Calculated properties

CHGNet 0.3.0 (machine-learned potential) gives Sr2TiMoO6 (I4/m) (-1.5% uniaxial strain along [100]) a V/N of 12.8 Å³/atom.
DFT (PBEsol) predicts that Hf1 O8 Si2 Zr1 (I-4m2, tetragonal) (biaxially strained by +4.5% in the (001) plane, cell otherwise fixed) has an average in-plane stress (σxx + σyy)/2 (tensile > 0) of 15.75 GPa.